r²SCAN+rVV10 predicts that Pb2P2Se6 [R-3] has a density of 5.67 g/cm³, an energy above competing phases of 43 meV/atom and a cohesive energy of 3.31 eV/atom. Experiment gives Pb2P2Se6 (P21/c) a density of 6.14 g/cm³. HSE06 predicts that Ruddlesden–Popper SrGd2Fe2O7 [P42/mnm] has a volume of 12 Å³ per atom. r²SCAN+rVV10 predicts that RbVBr3 [P63/mmc] has a density of 4.28 g/cm³, an energy above competing phases of -45 meV/atom and a cohesive energy of 3.65 eV/atom. r²SCAN+rVV10 gives LiAgPdI6 [C2/c] a net moment of 0.0 μB per atom. r²SCAN predicts that TaOs3SiB [P-62m] has a volume of 13 Å³ per atom. r²SCAN gives EuMg3SiN4 [I41/a] (remark: the magnetic order is undecided) a net moment of 0.8 μB per atom. HSE06 gives TlSrI3 [Pnma] a calculated band gap of 4.2 eV. r²SCAN gives Ca2Pd3Be [P63/mmc] a density of 6.40 g/cm³, an energy above competing phases of 28 meV/atom, a cohesive energy of 3.98 eV/atom and a states at Fermi level of 0.34 per eV per atom. r²SCAN+U gives Mg4Ni2PtO8 [I4/mmm] an energy above competing phases of 6 meV/atom. PBE gives BeSiO3 [R-3c] a net moment of 0.0 μB per atom. r²SCAN gives Sc2Co2Pb [P4/mbm] a net moment of 0.4 μB per atom. r²SCAN predicts that CaNi2Ga3 [Cmcm] has a calculated band gap of 0.0 eV. DD-r²SCANH with spin-orbit coupling predicts that BaPb2F6 [I4/mmm] has an excess of the least direct gap over the band gap by DD-r2SCANH of 0.70 eV. HSE06 gives CaBeSiO4 [I-4] a calculated band gap of 7.4 eV. PBE predicts that LiCrSi2O6 [C2/c] has a density of 3.34 g/cm³, an energy above competing phases of 28 meV/atom and a cohesive energy of 5.84 eV/atom. r²SCAN predicts that Pb2AlTaO6 [Fm-3m] has a shear modulus of 101 GPa and a Young's modulus of 257 GPa. PBEsol+DMFT at 600 K gives hausmannite (Mn3O4) (double counting: following, kelvin: 600) a magnetic ions' share of the states at the poorer edge of the gap by DMFT, taken as 0 if there is no gap or a wide band sets it of 62 % and a mean lasting moment of the Mn atoms by DMFT of 4.2 μB. HSE06 gives Sr2CaBr6 [Pnma] a calculated band gap of 5.7 eV. r²SCAN+rVV10 gives NaTbS2 [R-3m] (remark: 4f moments left out) a net moment of 0.0 μB per atom. r²SCAN+U gives FeInIrO6 [P3] (remark: the magnetic order is undecided) a largest atomic moment of 3.98 μB and a magnetisation of 0.00 T. r²SCAN predicts that Lu2Mo3O12 [I41/a] has a net moment of 0.0 μB per atom. the RPA on formation and cohesion (on PBEsol's orbitals) predicts that CsSnS3 [P-1] (remark: from white Sn) has a formation energy by the RPA of -0.87 eV per atom. HSE06 predicts that CsHoCdTe3 [Cmcm] (remark: 4f levels left out) has a calculated band gap of 2.3 eV. HSE06+D3 gives CdHfBr6 [R-3] a calculated least direct gap of 3.45 eV and a density of 5.64 g/cm³. r²SCAN predicts that Lu2Fe2Ga11 [I4/mmm] has a largest atomic moment of 2.32 μB, a magnetisation of 0.00 T, a size of the spin polarisation at Fermi level of 0.0 % and a lead of parallel spins over the best other order of -60 meV per magnetic atom. PBE predicts that CsCr3S3 [P63/m] has a density of 4.16 g/cm³, an energy above competing phases of -125 meV/atom, a cohesive energy of 4.01 eV/atom and a states at Fermi level of 0.05 per eV per atom. HSE06 gives LiRh2Bi [Fm-3m] a calculated band gap of 0.0 eV. PBE gives Lu5Mn2O12 [C2/m] a largest atomic moment of 2.12 μB, a magnetisation of 0.00 T, a size of the spin polarisation at Fermi level of 0.0 % and a lead of parallel spins over the best other order of -3 meV per magnetic atom. HSE06 gives Ba2AuN [Pbcm] a calculated band gap of 0.0 eV. r²SCAN predicts that Ca3Fe2O5Cl2 [I4/mmm] has an energy of formation of -2.5 eV per atom. PBEsol against the same structure predicts that LiBiSe2 [P-3m1] (compare: structure) has an energy in PBEsol above the lower structure in its try's report of 23 meV per atom. HSE06 gives Na2W4O13 [Cm] a calculated least direct gap of 3.60 eV.